Simulation summary

* CaZrIr2Al (I-4m2), (100) surface, 6.3 Å film: PBEsol WF 3.8 eV
* (001)-oriented intermetallic Cu2Al surface (Cmcm, no. 63), 6.4 Å thick: r2SCAN specific surface energy 1.3 J m⁻²